{"compound": "orthorhombic TiNb3CrN5", "space_group": "Imm2, orthorhombic", "method": "SevenNet-l3i5 (machine-learned potential)", "formation energy per atom [eV/atom]": -0.9}
{"compound": "cubic MnRhCoSi", "space_group": "F-43m, cubic", "method": "DFT-HSE06", "remark": "doubtful: it includes the strain energy of another functional's geometry", "formation energy per atom [eV/atom]": -0.7}
{"compound": "HgCd6S3Se4", "space_group": "R3m", "method": "DFT-r2SCAN", "formation energy per atom [eV/atom]": -0.6}
{"compound": "monoclinic ZrNi3Ge2Si2", "space_group": "Pm, monoclinic", "method": "AM05", "remark": "doubtful: it includes the strain energy of another functional's geometry", "formation energy per atom [eV/atom]": -0.4}
{"compound": "Pb2Be2S3Se", "space_group": "R3m", "method": "DFT-r2SCAN", "remark": "doubtful: it includes the strain energy of another functional's geometry", "formation energy per atom [eV/atom]": -0.6}
{"compound": "tetragonal Ir4Ru5", "space_group": "I4/mmm, tetragonal", "method": "DFT-r2SCAN", "formation energy per atom [eV/atom]": 0.0}
{"compound": "tetragonal AgRuNi2C", "space_group": "P4/mmm, tetragonal", "method": "MACE-MPA-0 (machine-learned potential)", "formation energy per atom [eV/atom]": 0.3}
{"compound": "tetragonal Ni2CuSb", "space_group": "P4/mmm, tetragonal", "method": "RPA@r2SCAN", "formation energy per atom [eV/atom]": -0.1}
{"compound": "orthorhombic TaWCo6", "space_group": "Pmm2, orthorhombic", "method": "DFT-PBEsol", "formation energy per atom [eV/atom]": -0.2}
{"compound": "cubic CsLi3Ta4Se12", "space_group": "Im-3, cubic", "method": "rSCAN", "remark": "doubtful: it includes the strain energy of another functional's geometry", "formation energy per atom [eV/atom]": -0.9}
{"compound": "V2MoPb", "space_group": "Ama2", "method": "DFT-r2SCAN", "formation energy per atom [eV/atom]": 0.2}
{"compound": "monoclinic PbHgSeTe", "space_group": "P2/m, monoclinic", "method": "DFT (LDA)", "remark": "doubtful: it includes the strain energy of another functional's geometry", "formation energy per atom [eV/atom]": -0.2}
{"compound": "tetragonal ScFeBC", "space_group": "P4/nmm, tetragonal", "method": "MS2", "remark": "doubtful: it includes the strain energy of another functional's geometry", "formation energy per atom [eV/atom]": -0.4}
{"compound": "rhombohedral Lu6WO12", "space_group": "R-3, rhombohedral", "method": "DFT-HSE06", "formation energy per atom [eV/atom]": -3.4}
{"compound": "cubic Rb2MnI6", "space_group": "Fm-3m, cubic", "method": "MS1", "formation energy per atom [eV/atom]": -1.0}
{"compound": "tetragonal Pd9NiCu2", "space_group": "P4/mmm, tetragonal", "method": "PET-OMat-S (machine-learned potential)", "formation energy per atom [eV/atom]": 0.0}